Simulation summary

formula & system & functional & remark & decadic logarithm of k∞ in s⁻¹ at a temperature of 200 °C & decadic logarithm of k∞ in s⁻¹ at a temperature of 300 °C & decadic logarithm of k∞ in s⁻¹ at a temperature of 400 °C \\
\hline
gas-phase reaction Ta(nBu)Cl4 → TaHCl4 + C4H8 & C4H8: 1-butene & transition-state theory on r²SCAN-D4//PBE0-D3(BJ) & not checked against measurements; the saddle lies below the separated products & 2.6 & 4.5 & 5.8 \\
gas-phase reaction ZnCl(O2CH) → ZnHCl + CO2 & - & transition-state theory on r²SCAN-D4//PBE0-D3(BJ) & not checked against measurements & -1.1 & 1.5 & 3.3 \\
gas-phase reaction Hf(nPr)(OMe)3 → HfH(OMe)3 + propene & - & transition-state theory on r²SCAN-D4//PBE0-D3(BJ) & not checked against measurements & -1.7 & 0.9 & 2.8 \\
gas-phase reaction TeH(iBu) → Te + isobutane & - & transition-state theory on r²SCAN-D4//PBE0-D3(BJ) & not checked against measurements; the products need a change of spin & -4.0 & -1.0 & 1.1 \\
gas-phase reaction W(NtBu)2(OiPr)2 → W(NtBu)2(OH)(OiPr) + propene & - & transition-state theory on ωB97M(2)//PBE0-D3(BJ) & not checked against measurements & -13.7 & -8.9 & -5.4 \\
gas-phase reaction ZrEt4 → ZrHEt3 + C2H4 & - & transition-state theory on PBE0-D3(BJ)//ωB97M-V & not checked against measurements; the saddle lies below the separated products & -1.6 & 0.7 & 2.3 \\
gas-phase reaction SiF3(NEt2) → SiF3(NHEt) + C2H4 & - & transition-state theory on ωB97M(2)//PBE0-D3(BJ) & not checked against measurements & -21.4 & -15.3 & -11.0 \\
gas-phase reaction Bi(OEt)3 → BiH(OEt)2 + MeCHO & - & transition-state theory on ωB97M(2)//PBE0-D3(BJ) & not checked against measurements & -5.3 & -2.1 & 0.1 \\